Within phonons alone in r²SCAN, at 300 K, trigonal Zr2TiC3 (P-3m1) is found to have an electron MFP at 300 K (r²SCAN, incl. SOC correction if any) of 18.5 nm and a ρ_ph(300 K) of 17.45 μΩ cm. Within phonons alone in r²SCAN, at 300 K, tetragonal V8O (P42/mnm) is found to have an electron MFP at 300 K (r²SCAN, incl. SOC correction if any) of 3.0 nm and a ρ_ph(300 K) of 40.33 μΩ cm. Within the Boltzmann equation for a metal (on r²SCAN's electron-phonon coupling, with PBEsol's spin-orbit correction), monoclinic Y2C2Te (C2/c) is found to have an electron MFP at 300 K (r²SCAN, incl. SOC correction if any) of 4.3 nm, a ρ_ph(300 K) of 192.82 μΩ cm, a 300 K resistivity of 8-nm-wide square nanowires from r2SCAN, corrected for spin-orbit interaction where applicable of 185.5 μΩ cm, a τ_Drude (300 K, r2SCAN, SOC-corrected where applicable) of 8.1 fs, a ρ_max/ρ_min over directions (r2SCAN, SOC-corrected where applicable) of 4.06 and a lowest principal value of ρ_e-ph at 300 K from r2SCAN with any correction for spin-orbit interaction of 140.57 μΩ cm. Within phonons alone in r²SCAN, at 300 K, rock-salt LaO (Fm-3m) is found to have an electron MFP at 300 K (r²SCAN, incl. SOC correction if any) of 2.9 nm and a resistivity due to phonon scattering at 300 K, calculated with the r2SCAN functional and any correction for spin-orbit interaction of 32.23 μΩ cm. Within phonons alone in r²SCAN, at 300 K, cubic Nb3Mo (Fm-3m) is found to have an electron MFP at 300 K (r²SCAN, incl. SOC correction if any) of 4.9 nm and a ρ_ph(300 K) of 11.61 μΩ cm. cubic LiPt7 (Fm-3m) was studied in the Boltzmann equation for a metal (on r²SCAN's electron-phonon coupling, with PBEsol's spin-orbit correction), where its electron MFP at 300 K (r²SCAN, incl. SOC correction if any) equals 5.0 nm, its ρ_ph(300 K) equals 15.67 μΩ cm, its 300 K resistivity of 8-nm-wide square nanowires from r2SCAN, corrected for spin-orbit interaction where applicable equals 24.4 μΩ cm, its τ_Drude (300 K, r2SCAN, SOC-corrected where applicable) equals 9.2 fs, its ρ_max/ρ_min over directions (r2SCAN, SOC-corrected where applicable) equals 1.00 and its lowest principal value of ρ_e-ph at 300 K from r2SCAN with any correction for spin-orbit interaction equals 15.67 μΩ cm. Within the Boltzmann equation for a metal (on r²SCAN's electron-phonon coupling, with PBEsol's spin-orbit correction), Pt7Sb (Fm-3m) is found to have an electron MFP at 300 K (r²SCAN, incl. SOC correction if any) of 2.6 nm, a resistivity due to phonon scattering at 300 K, calculated with the r2SCAN functional and any correction for spin-orbit interaction of 70.98 μΩ cm, a 300 K resistivity of 8-nm-wide square nanowires from r2SCAN, corrected for spin-orbit interaction where applicable of 83.4 μΩ cm, a Drude transport lifetime τ_tr at T = 300 K of 6.92 fs, a ρ_max/ρ_min over directions (r2SCAN, SOC-corrected where applicable) of 1.00 and a lowest principal value of ρ_e-ph at 300 K from r2SCAN with any correction for spin-orbit interaction of 70.98 μΩ cm. tetragonal Mg2Pt (I4/mcm) was studied in the Boltzmann equation for a metal (on r²SCAN's electron-phonon coupling, with PBEsol's spin-orbit correction), where its electron MFP at 300 K (r²SCAN, incl. SOC correction if any) equals 21.3 nm, its resistivity due to phonon scattering at 300 K, calculated with the r2SCAN functional and any correction for spin-orbit interaction equals 12.15 μΩ cm, its 300 K resistivity of 8-nm-wide square nanowires from r2SCAN, corrected for spin-orbit interaction where applicable equals 43.1 μΩ cm, its Drude transport lifetime τ_tr at T = 300 K equals 23.4 fs, its ρ_max/ρ_min over directions (r2SCAN, SOC-corrected where applicable) equals 1.54 and its lowest principal value of ρ_e-ph at 300 K from r2SCAN with any correction for spin-orbit interaction equals 10.74 μΩ cm. tetragonal Ba2In7Ge (P-4m2) was studied in phonons alone in r²SCAN, at 300 K, where its electron MFP at 300 K (r²SCAN, incl. SOC correction if any) equals 8.6 nm and its ρ_ph(300 K) equals 32.19 μΩ cm. Within phonons alone in r²SCAN, at 300 K, Ba2LaO3 (Immm) is found to have an electron MFP at 300 K (r²SCAN, incl. SOC correction if any) of 6.5 nm and a ρ_ph(300 K) of 34.42 μΩ cm. Within the Boltzmann equation for a metal (on r²SCAN's electron-phonon coupling, with PBEsol's spin-orbit correction), Y3Sb2Te (I4/mmm) is found to have an electron MFP at 300 K (r²SCAN, incl. SOC correction if any) of 12.2 nm, a resistivity due to phonon scattering at 300 K, calculated with the r2SCAN functional and any correction for spin-orbit interaction of 21.71 μΩ cm, a 300 K resistivity of 8-nm-wide square nanowires from r2SCAN, corrected for spin-orbit interaction where applicable of 41.4 μΩ cm, a τ_Drude (300 K, r2SCAN, SOC-corrected where applicable) of 15.2 fs, a ρ_max/ρ_min over directions (r2SCAN, SOC-corrected where applicable) of 1.00 and a lowest principal value of ρ_e-ph at 300 K from r2SCAN with any correction for spin-orbit interaction of 21.71 μΩ cm. monoclinic Ba3Cu4As4 (C2/m) was studied in phonons alone in r²SCAN, at 300 K, where its electron MFP at 300 K (r²SCAN, incl. SOC correction if any) equals 13.2 nm and its ρ_ph(300 K) equals 48.94 μΩ cm. Within the Boltzmann equation for a metal (on r²SCAN's electron-phonon coupling, with PBEsol's spin-orbit correction), cubic Hf2ReZn (Fm-3m) is found to have an electron MFP at 300 K (r²SCAN, incl. SOC correction if any) of 10.2 nm, a ρ_ph(300 K) of 21.80 μΩ cm, a 300 K resistivity of 8-nm-wide square nanowires from r2SCAN, corrected for spin-orbit interaction where applicable of 55.3 μΩ cm, a τ_Drude (300 K, r2SCAN, SOC-corrected where applicable) of 20.7 fs, a ρ_max/ρ_min over directions (r2SCAN, SOC-corrected where applicable) of 1.00 and a lowest principal value of ρ_e-ph at 300 K from r2SCAN with any correction for spin-orbit interaction of 21.80 μΩ cm. rhombohedral Hf2ZrC2 (R-3m) was studied in the Boltzmann equation for a metal (on r²SCAN's electron-phonon coupling, with PBEsol's spin-orbit correction), where its electron MFP at 300 K (r²SCAN, incl. SOC correction if any) equals 7.3 nm, its ρ_ph(300 K) equals 27.62 μΩ cm, its 300 K resistivity of 8-nm-wide square nanowires from r2SCAN, corrected for spin-orbit interaction where applicable equals 41.7 μΩ cm, its τ_Drude (300 K, r2SCAN, SOC-corrected where applicable) equals 14.1 fs, its ρ_max/ρ_min over directions (r2SCAN, SOC-corrected where applicable) equals 1.47 and its lowest principal value of ρ_e-ph at 300 K from r2SCAN with any correction for spin-orbit interaction equals 24.69 μΩ cm. Within phonons alone in r²SCAN, at 300 K, orthorhombic BaPd2Zn2 (Fddd) is found to have an electron MFP at 300 K (r²SCAN, incl. SOC correction if any) of 5.8 nm and a ρ_ph(300 K) of 41.86 μΩ cm. tetragonal Mg8Ga (I4/mmm) was studied in phonons alone in r²SCAN, at 300 K, where its electron MFP at 300 K (r²SCAN, incl. SOC correction if any) equals 19.8 nm and its resistivity due to phonon scattering at 300 K, calculated with the r2SCAN functional and any correction for spin-orbit interaction equals 6.48 μΩ cm.